r2SCAN + one-dimensional multiphonon theory with HSE06 coupling run on monoclinic InGaZnO4 (indium gallium zinc oxide) (P2/m, monoclinic), Mg–N defect pair (MgZn–NO), cation-ordered structure, O site coordinated by 2 Ga + 2 Zn, average distance 1.99 Å, total magnetic moment 1 μB for q = +2 and 0 μB for q = +1, metastable configuration for q = +1 (remark: one charge is never the lowest (negative U); the pair isn't bound at some charges; from an extrapolated curve; other routes probably dominate; such values missed their lab check badly, and real capture can be far faster) finished: direct multiphonon electron capture cross-section at 300 K, charge state +2 = 2.1e-15 cm²
HISS + one-dimensional multiphonon theory with HSE06 coupling run on 4H-SiC (P63mc, hexagonal), Mg–Si defect pair (MgSi–SiC), C k site and Si k site, total magnetization 1 μB at defect charge +1 and 0 μB at 0, relaxed to a metastable local minimum at charge +1 (remark: one charge is never the lowest (negative U); from an extrapolated curve; depends on where the coupling is taken; such values missed their lab check badly, and real capture can be far faster) finished: direct MPE hole capture cross section at 300 K (initial charge 0) = 9e-15 cm²
HISS + one-dimensional multiphonon theory with HSE06 coupling run on cubic C (Fd-3m, cubic), O–vacancy defect pair (OC–VC), spin magnetic moments of 3 and 2 μB in charge states -1 and -2, respectively (remark: the spin is unsure; a lower electronic state was found; such values missed their lab check badly, and real capture can be far faster) finished: direct multiphonon electron capture cross-section at 300 K, charge state -1 = 4.5e-19 cm²
r2SCAN + one-dimensional multiphonon theory with HSE06 coupling run on rutile (TiO2), Au incorporated on the Ti sublattice (AuTi), spin moment 1 μB at q = 0, 0 μB at q = -1, metastable structure at q = 0 and -1 (remark: one charge is never the lowest (negative U); depends on the cell's size; the host also self-traps holes; a lower state was found; from an extrapolated curve; other routes probably dominate; depends on where the coupling is taken; such values missed their lab check badly, and real capture can be far faster) finished: direct MPE hole capture cross section at 300 K (initial charge -1) = 2.2e-18 cm²
DD-r2SCAN + one-dimensional multiphonon theory with HSE06 coupling run on wurtzite AlN, Pd incorporated on the Al sublattice (PdAl), spin magnetic moments of 1 and 0 μB in charge states -2 and -3, respectively (remark: the carrier changes its orbital on the way; such values missed their lab check badly, and real capture can be far faster) finished: direct multiphonon electron capture cross-section at 300 K, charge state -2 = 8.4e-22 cm²
HSE06 + one-dimensional multiphonon theory run on α-quartz SiO2, C–K defect pair (C_O–K_i), N↑ − N↓ equivalent to 2 μB at q = +1 and 1 μB at q = 0, higher-lying local minimum at q = +1 (remark: a lower electronic state was found; one vibration describes it poorly; near or past the s-wave limit, so it only shows fast capture; such values missed their lab check badly, and real capture can be far faster) finished: direct MPE hole capture cross section at 300 K (initial charge 0) = 2.6e-14 cm², direct MPE hole capture cross section at 150 K (initial charge 0) = 3.4e-14 cm², direct MPE hole capture cross section at 450 K (initial charge 0) = 2.3e-14 cm², hole capture coefficient Cp at 300 K by direct multiphonon capture, initial charge state 0 = 1.5e-07 cm³/s, apparent activation energy Eσ for hole capture at charge 0, from the cross-section near 300 K = -0.01 eV
r2SCAN + one-dimensional multiphonon theory with HSE06 coupling run on wurtzite GaN (P63mc), Ca on Ga's site next to a vacancy of Ga, net spin 0 μB at charge 0 and 1 μB at charge -1 (remark: a lower electronic state was found; other routes probably dominate; such values missed their lab check badly, and real capture can be far faster) finished: direct MPE hole capture cross section at 300 K (initial charge -1) = 1.5e-15 cm²
HISS + one-dimensional multiphonon theory with HSE06 coupling run on monoclinic HfO2 (P21/c), Si on Hf's site next to W on Hf's site, net spin 1 μB at charge +3 and 0 μB at charge +2 (remark: the same atoms are lower as another defect; the host also self-traps holes; the repulsion is overstated; such values missed their lab check badly, and real capture can be far faster) finished: direct MPE hole capture cross section at 300 K (initial charge +2) = 8.1e-22 cm²
DD-r2SCAN + one-dimensional multiphonon theory with HSE06 coupling run on hexagonal La2O3 (P-3m1), Ti on La's site, net spin 1 μB at charge +2 and 0 μB at charge +1 (remark: the host also self-traps holes; from an extrapolated curve; such values missed their lab check badly, and real capture can be far faster) finished: direct MPE hole capture cross section at 300 K (initial charge +1) = 9.7e-17 cm²
HISS + one-dimensional multiphonon theory with HSE06 coupling run on α-Al2O3, Ga–H defect pair (Ga_Al–H_i), N↑ − N↓ equivalent to 1 μB at q = -2 and 0 μB at q = -3, higher-lying local minimum at q = -3 (remark: the pair isn't bound at some charges; depends on where the coupling is taken; such values missed their lab check badly, and real capture can be far faster) finished: direct multiphonon electron capture cross-section at 300 K, charge state -2 = 1.6e-19 cm²
HISS + one-dimensional multiphonon theory with HSE06 coupling run on diamond cubic Si (Fd-3m), C on Si's site next to interstitial Cr, net spin 5 μB at charge +1 and 4 μB at charge 0, in a metastable form at charge +1 (remark: the pair isn't bound at some charges; the carrier changes its orbital on the way; a lower electronic state isn't ruled out; from an extrapolated curve; such values missed their lab check badly, and real capture can be far faster) finished: direct multiphonon electron capture cross-section at 300 K, charge state +1 = 2.2e-14 cm²
HSE06 + one-dimensional multiphonon theory run on bixbyite In2O3, Ga–vacancy defect pair (GaIn–VIn), first In site 6-coordinate by O, mean 2.19 Å, second In site 6-coordinate by O, mean 2.19 Å, spin-only moments 3 μB (charge +2) and 2 μB (charge +1) (remark: the same atoms are lower as another defect; the carrier changes its orbital on the way; the host also self-traps holes; from an extrapolated curve; the repulsion is overstated; such values missed their lab check badly, and real capture can be far faster) finished: direct MPE hole capture cross section at 300 K (initial charge +1) = 6.2e-22 cm², direct MPE hole capture cross section at 150 K (initial charge +1) = 7.1e-24 cm², direct MPE hole capture cross section at 450 K (initial charge +1) = 5e-21 cm², hole capture coefficient Cp at 300 K by direct multiphonon capture, initial charge state +1 = 3.2e-15 cm³/s, apparent activation energy Eσ for hole capture at charge +1, from the cross-section near 300 K = 0.15 eV